{"compound": "La3NOS2", "space_group": "C2/m", "system": "point defect Cl_S (6-fold site), 1 of 8 replaced", "method": "r2SCAN", "remark": "doubtful: a label or description may not fit the structure that was computed", "⟨d⟩ from the doped site to its 6 NNs [Å]": 3.183}
{"compound": "IrHf2Si2", "system": "(100)-oriented film, ca. 8 Å thick, in the ordered crystal's own setting, outermost Ir sites occupied by Ni", "method": "r2SCAN", "vacuum work function [eV]": 4.10}
{"compound": "AlInScN3", "space_group": "P2/m", "system": "neutral point defect Vac_In (site 2 of 2), pure-element reservoirs, 48-atom supercell", "method": "PBEsol", "defect formation enthalpy ΔH_f [eV]": 4.28}
{"compound": "NbTaC2", "space_group": "P4/nmm", "method": "r2SCAN+SOC", "mean density of states in a window of roughly ±0.4 eV centred on E_F [states/eV per atom]": 0.324}
{"compound": "Ir5Al6", "space_group": "Immm", "system": "(001) surface, 19.0 Å film", "method": "SOGGA", "remark": "doubtful: it includes the strain energy of another functional's geometry", "E_surf [J m-2]": 2.17}
{"compound": "SnCd4Se5", "space_group": "C2/m", "system": "neutral point defect Vac_Cd (site 1 of 2), pure-element reservoirs, 30-atom supercell", "method": "PET-OMat-S (machine-learned potential)", "defect formation enthalpy ΔH_f [eV]": 1.05}
{"compound": "(100)-oriented Zn5Se2Te3 surface", "space_group": "Imm2", "system": "film 6.3 angstroms in thickness", "method": "PBEsol", "ionization potential [eV]": 5.39}
{"compound": "Hf2GaN", "space_group": "P63/mmc", "system": "(10-10) surface, 8.3 Å film", "method": "HSE12", "remark": "doubtful: it includes the strain energy of another functional's geometry", "E_surf [J m-2]": 2.46}
{"compound": "Zr3Hf4C7", "space_group": "Cm", "system": "point defect Si_C (site 4 of 7), 1 of 21 replaced", "method": "r2SCAN+D3(BJ)", "remark": "doubtful: it includes the strain energy of another functional's geometry", "substitution energy E_sub [eV]": 2.86}
{"compound": "SnAg2MgSe4", "space_group": "I-4", "method": "HSE06", "theoretical largest gap near E_F [eV]": 1.299, "theoretical energy gap between occupied and unoccupied states [eV]": 1.299}
{"compound": "Ba2GeO2Te2", "space_group": "P21/m", "system": "neutral point defect Ge_i, 28 atoms/cell", "method": "r2SCAN", "maximum change in position of a host atom [Å]": 0.498}
{"compound": "Tl2RbF7", "space_group": "Cmmm", "method": "r2SCAN", "remark": "doubtful", "hole conductivity effective mass (directional harmonic mean) [m_0]": 2.814}
{"compound": "AlZnBaSi2", "space_group": "I-4m2", "system": "point defect Co_Si, Co doping level: 25%", "method": "PBEsol", "mean density of states in a window of roughly ±0.4 eV centred on E_F [states/eV per atom]": 0.473}
{"compound": "Bi2Se2ICl", "space_group": "Pmn21", "method": "PBEsol", "volume per atom [Å^3/atom]": 31.1}
{"compound": "Ga4Pt2Ca3", "space_group": "C2/m", "system": "point defect Al_Pt, 1 of 6 replaced", "method": "r2SCAN", "mean density of states in a window of roughly ±0.4 eV centred on E_F [states/eV per atom]": 0.453}
{"compound": "Nb5Ge", "space_group": "Cmmm", "method": "SevenNet-l3i5 (machine-learned potential)", "remark": "doubtful: it relaxed to a cell whose proportions differ from the given one's by over 8%", "formation energy [eV per atom]": -0.10}
{"compound": "Ga3CuBa", "space_group": "I4mm", "system": "neutral point defect O_i, pure-element reservoirs, 25-atom supercell", "method": "r2SCAN+D3(BJ)-ATM", "defect formation enthalpy ΔH_f [eV]": -2.62}
{"compound": "Ga2CuNiIr4", "space_group": "P4/mmm", "system": "neutral point defect Ni_Ga (site 2 of 2), 32 atoms/cell", "method": "MVS", "mean density of states in a window of roughly ±0.4 eV centred on E_F [states/eV per atom]": 0.657, "spin polarization near E_F [%]": -34.18, "total spin magnetic moment of the cell [μB]": 10.2, "highest spin moment of any atom [μB]": 1.030}
{"compound": "Zr4Mn", "space_group": "I4/m", "system": "(110) surface, 11.0 Å film", "method": "HSE06", "mean density of states in a window of roughly ±0.2 eV centred on E_F [states/eV per atom]": 0.883}
{"compound": "Zn4Cu3Pt", "space_group": "Pmma", "system": "neutral point defect Zn_Pt, 32 atoms/cell", "method": "HSE06", "mean density of states in a window of roughly ±0.4 eV centred on E_F [states/eV per atom]": 0.227}
{"compound": "rock-salt PbPo", "system": "neutral point defect Po_Pb, in the polonium-rich limit, using a cell of 32 atoms", "method": "BEEF-vdW", "remark": "doubtful: it includes the strain energy of another functional's geometry", "defect formation enthalpy ΔH_f [eV]": 0.43}
{"compound": "AgNiSrGe", "space_group": "P4/nmm", "method": "LDA", "mean density of states in a window of roughly ±0.2 eV centred on E_F [states/eV per atom]": 0.640}
{"compound": "zinc-blende InP", "space_group": "F-43m", "expt.": "band gap 1.34 eV (298 K)", "method": "HSE12", "theoretical largest gap near E_F [eV]": 1.674, "theoretical energy gap between occupied and unoccupied states [eV]": 1.674}
{"compound": "SnGaAg2Sr", "space_group": "Imm2", "system": "neutral point defect Vac_Sr, pure-element reservoirs, 25-atom supercell", "method": "rev-vdW-DF2", "remark": "doubtful: it includes the strain energy of another functional's geometry", "defect formation enthalpy ΔH_f [eV]": 2.98}